Computed values

| Compound | Case | Theory | Remark | Threshold energy for recoil ejection [eV] | Minimum recoil energy for ejection over the removal energy at frozen geometry |
|---|---|---|---|---|---|
| hydrogen-terminated silicon (111) surface (one H per topmost atom) after replacing 7.8 hydrogen atoms per square nanometer with chlorine | recoil ejection of Cl from the surface, kick along the outward normal to the Cl atom, which has 1 Cl-Si bond to the surface and is outermost, 1.15 nm² cell at 0 K | r²SCAN molecular dynamics | this method missed its lab check on differences between elements' cohesive energies | 4.85 | 1.21 |